Calculated properties

r²SCAN+rVV10 run on HgZnSe2 (space group I-42d) finished: formation enthalpy = -0.5 eV atom⁻¹
a thermal average over PBEsol's bands (fitted to HSE06's, with spin-orbit coupling) run on cubic Si11As4 (space group F-43m), carriers: both finished: electron conductivity mass m*c from the HSE06 band structure = 0.269 m₀, valence-band conductivity effective mass based on HSE06 bands = 0.546 m₀
r2SCAN run on hexagonal ZrBeGe (space group P63/mmc) finished: B0 = 137 GPa
r²SCAN+rVV10 run on tetragonal LiAgHg2CdTe4 (space group P-42m) finished: formation enthalpy = -0.4 eV atom⁻¹
r2SCAN run on Tl2CdGeTe4 (space group I-42m) finished: mass density = 6.96 g/cc, formation energy with respect to competing phases = -6 meV per atom, cohesive energy Ec = 2.62 eV atom⁻¹
r²SCAN, intrinsic part, bands filled at 300 K run on cubic Bi3Sb (space group Im-3m) finished: collinear spin Hall conductivity from r2SCAN with spins parallel to the spin current = 0 ħ/e S/cm, r2SCAN SHC = 551 ħ/e S/cm
PBEsol run on V2Be3Zn (space group P63/mmc), (11-23) surface finished: γ_surf = 2.9 J/m2
HSE06+D3 run on orthorhombic SrBiO2Br (space group Pnma) finished: formation enthalpy = -2.1 eV atom⁻¹